Computed values

r²SCAN run on NaBa3RuO6 (space group R-3c, #167) finished: first moment of the normalized sodium partial phonon density of states = 212 1/cm, first moment of the normalized barium partial phonon density of states = 108 1/cm, first moment of the normalized ruthenium partial phonon density of states = 253 1/cm, first moment of the normalized oxygen partial phonon density of states = 360 1/cm
r²SCAN run on Er2CuB4O10 (space group P21/c) finished: first moment of the normalized erbium partial phonon density of states = 143 1/cm, first moment of the normalized copper partial phonon density of states = 218 1/cm, first moment of the normalized boron partial phonon density of states = 823 1/cm, first moment of the normalized oxygen partial phonon density of states = 556 1/cm
r²SCAN run on Na5Sn2 (space group R-3m) finished: first moment of the normalized sodium partial phonon density of states = 128 1/cm, first moment of the normalized tin partial phonon density of states = 76 1/cm
r²SCAN+U run on MnPO4 (manganese(III) phosphate) (space group C2/c, #15) finished: first moment of the normalized manganese partial phonon density of states = 270 1/cm, first moment of the normalized phosphorus partial phonon density of states = 635 1/cm, first moment of the normalized oxygen partial phonon density of states = 522 1/cm
r²SCAN run on LiCrS2 (space group P-3m1, #164) finished: first moment of the normalized lithium partial phonon density of states = 257 1/cm, first moment of the normalized chromium partial phonon density of states = 235 1/cm, first moment of the normalized sulfur partial phonon density of states = 262 1/cm
r²SCAN run on AgZn2GaSe4 (space group Pm, #6) finished: DOS-weighted average phonon frequency ω_av = 142 1/cm, θ_D (from mean phonon frequency) = 273 K, largest gap in the vibrational density of states (VDOS) = 9 1/cm, ZPE = 26.5 meV atom⁻¹, specific isochoric heat capacity c_v at T = 298 K = 0.305 J g⁻¹ K⁻¹
r²SCAN+rVV10 run on AgMgZn2Se4 (space group I-42m, #121) finished: first moment of the normalized silver partial phonon density of states = 88 1/cm, first moment of the normalized magnesium partial phonon density of states = 238 1/cm, first moment of the normalized zinc partial phonon density of states = 142 1/cm, first moment of the normalized selenium partial phonon density of states = 144 1/cm
r²SCAN run on Pt5AgSi (space group P4/mmm) finished: first moment of the normalized platinum partial phonon density of states = 105 1/cm, first moment of the normalized silver partial phonon density of states = 145 1/cm, first moment of the normalized silicon partial phonon density of states = 324 1/cm